According to HISS, monoclinic Co3Fe2Re3 in Pm, no. 6 has a calculated VBM–CBM gap of 0.00 eV.